Simulation summary

Task: estimate the r2SCAN meta-GGA result for Mg2Zn3O5 (R-3m) (at 6 GPa).
Answer: electron effective mass m* 0.30 m_0

Task: estimate the DFT-LDA result for L21 LuCu$_2$In.
Answer: electronic density of states near the Fermi level (within about 0.2 eV) 0.332 states/eV per atom and mean carrier speed at the Fermi energy 7.238 10⁵ m/s

Q: What does revTPSS give for TiSn$_3$S$_4$Se$_4$ (C2/m, monoclinic) (remark: doubtful: the gap is so narrow that the bands may be crossed or inverted)?
A: The calculated band gap is 0.1 eV.

Task: estimate the DFT (PBE) result for IrCoGeSi (P21) (+3% biaxial strain in the (001) plane, other dimensions held).
Answer: mean nearest-neighbour (NN) spacing 2.334 Å, shortest Si–neighbor distance in the first coordination shell 2.283 Å and distance from silicon to the furthest atom in its first coordination sphere 3.161 Å

Q: What does DFT (PBEsol) give for InAg$_3$O$_2$ (Cmce, orthorhombic) (-1.5% (100) biaxial strain)?
A: The electronic density of states near the Fermi level (within about 0.4 eV) is 0.112 states/eV per atom.

Q: What does DFT (PBEsol) give for β-tridymite silicon(IV) oxide (P6$_3$/mmc, hexagonal)?
A: The a-axis length is 5.246 Å, the unit cell dimension c is 8.562 Å, the density ρ is 1.955 g cm⁻³ and the mean nearest-neighbour (NN) spacing is 1.606 Å.
In experiments on it, a = 5.04 Å (high tridymite, possibly determined outside stability range 870-1470 C) and the density is 2.2 g/cm³ (high tridymite, given as specific gravity).

Q: What does DFT (PBE) give for ditantalum pentoxide (Ta$_2$O$_5$) (Cmmm, orthorhombic) ((001)-plane biaxial strain: +2.25%, cell clamped out of plane) (remark: without LO-TO splitting)?
A: The highest optical phonon frequency at Γ is 742 cm^-1.

Task: estimate the DFT (PBEsol) result for Mo$_6$GaAl (Pm$\bar{3}$, cubic).
Answer: volume per atom 15 Å³/atom

Task: estimate the rSCAN result for HfNbTa$_2$Mo$_4$ (P4/mmm, tetragonal).
Answer: calculated band gap 0.0 eV

Q: What does DFT (PBEsol) give for MgBi2TiO6 (R-3) (-1.5% biaxial strain in the (0001) plane)?
A: The out-of-plane strain normal to (0001) is 0.802 %.

Task: estimate the DFT (PBE) result for BaSrZr2O6 (Fm-3m) (remark: doubtful).
Answer: directional harmonic mean hole mass ⟨1/m$_h$*⟩⁻¹ 1.210 m_0

Q: What does DFT (PBE) give for β-copper monochloride (ε = -3% along [11$\bar{2}$0], all other strain components zero)?
A: The elastic strain energy is 3.877 meV atom⁻¹ and the longitudinal stress in uniaxial tension (+) or compression (−) is -1.836 GPa.

Q: What does DFT (PBEsol) give for CoNiSi4 (R-3m)?
A: The a-axis length is 3.770 Å, the unit cell dimension c is 37.05 Å, the density ρ is 5.025 g cm⁻³, the mean nearest-neighbour (NN) spacing is 2.280 Å, the shortest Co–neighbor distance in the first coordination shell is 2.245 Å and the distance from cobalt to the furthest atom in its first coordination sphere is 2.321 Å.

Q: What does DFT (PBE) give for InAlPAs (Pmm2, orthorhombic)?
A: The distance from aluminum to the furthest atom in its first coordination sphere is 2.485 Å.

Task: estimate the MS2 result for Sc$_4$RuZnGa$_2$ (R$\bar{3}$m, rhombohedral).
Answer: electronic density of states near the Fermi level (within about 0.2 eV) 0.445 states/eV per atom

Task: estimate the r2SCAN meta-GGA result for La$_2$TiFeO$_6$ (P4/mmm, tetragonal).
Answer: electronic density of states near the Fermi level (within about 0.2 eV) 0.264 states/eV per atom, spin polarisation near the Fermi level -55.01 % and largest on-site spin moment 3.660 μ_B

Q: What does r2SCAN meta-GGA give for Cs$_3$MnF$_7$ (P4/mbm, tetragonal)?
A: The largest on-site spin moment is 2.820 μ_B.

Task: estimate the r2SCAN meta-GGA result for Zr$_2$CN (P4/mmm, tetragonal).
Answer: Θ$_D$ (elastic) 734.5 K

Task: estimate the optB88-vdW result for LiCuH2 (P4/mmm).
Answer: heat of formation -0.1 eV/atom

Task: estimate the DFT (PBEsol) result for MgZn$_4$Se$_2$Te$_3$ (I$\bar{4}$m2, tetragonal).
Answer: volume per atom 26 Å³/atom

Q: What does r2SCAN meta-GGA give for laurite (ruthenium(IV) sulfide) (at a pressure of 6 GPa)?
A: The lowest optical phonon frequency at Γ (imaginary shown as negative) is 183.5 cm^-1.

Task: estimate the RPBE result for MnGeO3 (R3c) (remark: doubtful: it includes the strain energy of another functional's geometry).
Answer: heat of formation -1.3 eV/atom

Task: estimate the DFT (PBE) result for ScLuF$_6$ (P2/m, monoclinic) (remark: doubtful).
Answer: directional harmonic mean hole mass ⟨1/m$_h$*⟩⁻¹ 1.998 m_0

Task: estimate the DFT (PBEsol) result for SrHfTa$_2$O$_8$ (Cm, monoclinic) (-0.75% (001) biaxial strain).
Answer: electron effective mass m* 0.95 m_0